ordered In₀.₅GaAl₀.₅O₃ (space group Cm, No. 8) by DFT (PBE) => ΔHf -2.04 eV atom⁻¹
ordered MgS₀.₈Se₀.₂ (space group I4/mmm, No. 139) by SevenNet-0 (machine-learned potential) => ΔHf -1.37 eV atom⁻¹
ordered Ta₀.₅Nb₀.₅C (space group P-6, No. 174) by DFT-LDA => ΔHf -0.10 eV atom⁻¹
As4 La1 Mn4 Rb1 (space group C2/m, No. 12) by DFT (PBE) => ΔHf -0.54 eV atom⁻¹
Cd1 F12 Mn3 Rb4 (space group Cmmm, No. 65) by PBE+U => ΔHf -2.95 eV atom⁻¹
Ge7 S2 Se5 (space group C2/m, No. 12) by DFT-LDA (remark: doubtful: it includes the strain energy of another functional's geometry) => ΔHf -0.26 eV atom⁻¹
Ca1 P6 (space group Pm-3m, No. 221) by MACE-MPA-0 (machine-learned potential) => ΔHf 0.52 eV atom⁻¹
monoclinic Lu₂O₃ (space group C2/m, No. 12) by PW91 => ΔHf -3.62 eV atom⁻¹; vs measured: Lu2O3 (Ia-3): formation enthalpy = -1900 kJ/mol
Cu1 O4 Sn3 (space group Fmm2, No. 42) by rev-vdW-DF2 => ΔHf -1.20 eV atom⁻¹
ordered InP₀.₇₅As₀.₂₅ (space group I-42m, No. 121) by DFT-LDA => ΔHf -0.22 eV atom⁻¹
Co2 I1 N1 (space group P3m1, No. 156) by r2SCAN meta-GGA (remark: doubtful: it includes the strain energy of another functional's geometry) => ΔHf 0.40 eV atom⁻¹
ordered YPtP₀.₅Sb₀.₅ (space group R3m, No. 160) by MACE-MPA-0 (machine-learned potential) => ΔHf -1.09 eV atom⁻¹
Ba3HfZr2O9 (space group Cmmm) by DFT (PBEsol) => ΔHf -3.39 eV atom⁻¹
Mg3CuO4 (space group Cm) by DFT (PBEsol) => ΔHf -2.19 eV atom⁻¹
ordered TiGe₀.₂₅Si₁.₇₅ (space group C2, No. 5) by revTPSS (remark: doubtful: it includes the strain energy of another functional's geometry) => ΔHf -0.70 eV atom⁻¹
Cd3Se2Te (space group P3m1) by r2SCAN meta-GGA (remark: doubtful: it includes the strain energy of another functional's geometry) => ΔHf -0.67 eV atom⁻¹